{"compound": "lutetium(III) telluride (Lu₂Te₃)", "space_group": "Fddd", "system": "neutral interstitial H atom (Hᵢ), 40-atom supercell, Te-rich conditions", "method": "PBEsol", "remark": "doubtful", "formation enthalpy [eV]": 1.05}
{"compound": "FrRb2Ag3As2", "space_group": "R-3m", "system": "neutral Rb vacancy, 32-atom cell, from the pure elements", "method": "r2SCAN", "formation enthalpy [eV]": 2.14}
{"compound": "MgSe₂", "space_group": "Pnnm", "system": "neutral Mg self-interstitial (Mgᵢ), 24-atom supercell, Se-rich conditions", "method": "PBEsol", "formation enthalpy [eV]": 2.08}
{"compound": "IrPd₃Al₄", "space_group": "R3", "system": "neutral Al-site vacancy (V_Al) (next to 6 Al, 1 Ir and 6 Pd), 32-atom supercell, referenced to the pure elements", "method": "r2SCAN", "formation enthalpy [eV]": 2.71}
{"compound": "Ta₆NbWC₈", "space_group": "Immm", "system": "neutral Ta-site vacancy (V_Ta) (site 3 of 3), 32-atom supercell, referenced to the pure elements", "method": "PBEsol", "remark": "doubtful", "formation enthalpy [eV]": 4.31}
{"compound": "FeNiAs", "space_group": "P31m", "system": "neutral Fe-site vacancy (V_Fe), 27-atom supercell, referenced to the pure elements", "method": "BEEF-vdW", "remark": "not the ground state; doubtful: it includes the strain energy of another functional's geometry", "formation enthalpy [eV]": -0.22}
{"compound": "Ni₄Ag₃In₃", "space_group": "P3̄m1", "system": "neutral Ni-site vacancy (V_Ni) (site 2 of 2), 30-atom supercell, referenced to the pure elements", "method": "PBEsol", "formation enthalpy [eV]": 0.08}
{"compound": "Cd₄S₃Se", "space_group": "P4̄m2", "system": "neutral S-site vacancy (V_S) (site 2 of 2), 32-atom supercell, referenced to the pure elements", "method": "r2SCAN", "formation enthalpy [eV]": 3.14}
{"compound": "NbW₂S₃Se₃", "space_group": "P3m1", "system": "neutral Se-site vacancy (V_Se) (site 1 of 3), 36-atom supercell, referenced to the pure elements", "method": "PET-OMat-S (machine-learned potential)", "remark": "doubtful: it includes the strain energy of another functional's geometry", "formation enthalpy [eV]": 2.03}
{"compound": "Sn₃Sb₄", "space_group": "P4̄3m", "system": "neutral Sn-site vacancy (V_Sn), 28-atom supercell, Sb-rich conditions", "method": "MACE-MPA-0 (machine-learned potential)", "formation enthalpy [eV]": 0.56}
{"compound": "Ca2Zn2SiGe", "space_group": "P-6m2", "system": "neutral Ge vacancy, 24-atom cell, from the pure elements", "method": "PBEsol", "formation enthalpy [eV]": 2.21}
{"compound": "La2Pt5Zn5", "space_group": "Pmmm", "system": "neutral La vacancy (next to 6 Pt and 12 Zn), 24-atom cell, from the pure elements", "method": "r2SCAN+SOC", "formation enthalpy [eV]": 4.23}
{"compound": "MgZnSe2", "space_group": "Cm", "system": "neutral Se vacancy (site 5 of 8), 32-atom cell, from the pure elements", "method": "r2SCAN", "formation enthalpy [eV]": 3.90}
{"compound": "Rb₂PdF₂Cl₂", "space_group": "Cmmm", "system": "neutral Cl self-interstitial (Clᵢ), 28-atom supercell, referenced to the pure elements", "method": "PBEsol", "formation enthalpy [eV]": 0.34}
{"compound": "La₃InO₃", "space_group": "C2/m", "system": "neutral O-site vacancy (V_O) (site 2 of 3), 28-atom supercell, referenced to the pure elements", "method": "PBEsol", "remark": "doubtful: it relaxed to a cell whose proportions differ from the given one's by over 8%", "formation enthalpy [eV]": 5.91}
{"compound": "Ga₃N₂As", "space_group": "P6₃mc", "system": "neutral Ga-site vacancy (V_Ga) (next to 3 N), 48-atom supercell, referenced to the pure elements", "method": "optB86b-vdW", "remark": "doubtful: it includes the strain energy of another functional's geometry", "formation enthalpy [eV]": 1.09}
{"compound": "Cd₈S₇Se", "space_group": "Pmm2", "system": "neutral Cd self-interstitial (Cdᵢ), 32-atom supercell, referenced to the pure elements", "method": "vdW-DF-cx", "remark": "doubtful: it includes the strain energy of another functional's geometry", "formation enthalpy [eV]": 2.44}
{"compound": "Hf₅VC₂N₄", "space_group": "P3m1", "system": "neutral C self-interstitial (Cᵢ), 48-atom supercell, referenced to the pure elements", "method": "SevenNet-0 (machine-learned potential)", "formation enthalpy [eV]": 2.07}
{"compound": "LaScPd₆", "space_group": "P4/mmm", "system": "neutral Sc-site vacancy (V_Sc), 32-atom supercell, referenced to the pure elements", "method": "r2SCAN-L", "remark": "doubtful: it includes the strain energy of another functional's geometry", "formation enthalpy [eV]": 4.59}
{"compound": "Ba₃Hg₁₀In", "space_group": "C2/m", "system": "neutral In antisite on the Hg site (In_Hg) (11-fold site), 28-atom supercell, referenced to the pure elements", "method": "r2SCAN", "formation enthalpy [eV]": -0.05}
{"compound": "AgCu₂SbSe₄", "space_group": "I4̄2m", "system": "neutral Ag antisite on the Se site (Ag_Se), 32-atom supercell, referenced to the pure elements", "method": "LDA", "remark": "doubtful: it includes the strain energy of another functional's geometry", "formation enthalpy [eV]": 1.23}
{"compound": "Hf5Sb3", "space_group": "Fmmm", "system": "neutral Hf vacancy (11-fold site), 32-atom cell, Hf-rich", "method": "PBEsol", "formation enthalpy [eV]": 2.21}
{"compound": "Sn₂Pt₃S₃Se₇", "space_group": "P3m1", "system": "neutral Pt self-interstitial (Ptᵢ), 45-atom supercell, referenced to the pure elements", "method": "rVV10", "remark": "doubtful: the cells may differ in a second way, such as a distortion that only some of them made, so their differences needn't come from the stated change", "formation enthalpy [eV]": 0.82}
{"compound": "K₅AuBi₂", "space_group": "R3̄m", "system": "neutral K-site vacancy (V_K) (next to 6 Bi and 8 K), 32-atom supercell, referenced to the pure elements", "method": "PET-OMat-S (machine-learned potential)", "formation enthalpy [eV]": 0.45}
{"compound": "potassium calcium chloride (KCaCl₃)", "space_group": "Cmcm", "system": "neutral Ca-site vacancy (V_Ca), 30-atom supercell, referenced to the pure elements", "method": "LDA", "remark": "doubtful: it includes the strain energy of another functional's geometry", "formation enthalpy [eV]": 9.54}
{"compound": "Nb₆PtGe", "space_group": "Pm3̄", "system": "neutral Nb antisite on the Pt site (Nb_Pt), 32-atom supercell, referenced to the pure elements", "method": "PBEsol", "formation enthalpy [eV]": 1.22}
{"compound": "AuAgIn", "space_group": "I4mm", "system": "neutral Ag antisite on the Au site (Ag_Au), 27-atom supercell, referenced to the pure elements", "method": "r2SCAN+D3(BJ)", "formation enthalpy [eV]": 0.32}
{"compound": "Nb₃Mo", "space_group": "Fm3̄m", "system": "neutral Mo-site vacancy (V_Mo), 32-atom supercell, Mo-rich conditions", "method": "PBEsol", "formation enthalpy [eV]": 3.51}
{"compound": "Ba₃Pt₇Sn₂", "space_group": "C2/m", "system": "neutral Sn-site vacancy (V_Sn), 36-atom supercell, referenced to the pure elements", "method": "r2SCAN", "formation enthalpy [eV]": 0.93}
{"compound": "Ca6Sn2O", "space_group": "Fm-3m", "system": "neutral Sn vacancy, 36-atom cell, from the pure elements", "method": "SevenNet-0 (machine-learned potential)", "formation enthalpy [eV]": 2.46}
{"compound": "La2NiGeO6", "space_group": "C2/m", "system": "neutral Li interstitial, 30-atom cell, from the pure elements", "method": "PBEsol", "remark": "not the ground state", "formation enthalpy [eV]": 1.55}
{"compound": "Mg₂Zn₂S₃Te", "space_group": "P3m1", "system": "neutral Zn self-interstitial (Znᵢ), 32-atom supercell, referenced to the pure elements", "method": "r2SCAN", "formation enthalpy [eV]": 2.38}